1. diamond-cubic Ge (Fd-3m), Cu on Ge's site, at the measured lattice, charge 0, spin 1/2, about Cs symmetry, nucleus: Ge with 1 Cu at 2.36 Å and 3 Ge at 2.43 to 2.48 Å, 2.36 Å from the atom with the most spin, mean of 2 alike: HSE06 (remark: probably depends on the cell's size; sensitive to the k-mesh; rough, as it's sensitive to the k-mesh; the isotropic part lacks core polarization) isotropic ⁷³Ge hyperfine coupling a -43.3 MHz, axial ⁷³Ge hyperfine coupling b (A∥ = a + 2b) -7.96 MHz